Simulation summary

MgZnNBr (R3m)
functional: r2SCAN+rVV10
remark: doubtful
directional harmonic mean hole mass ⟨1/mh*⟩⁻¹: 0.666 mₑ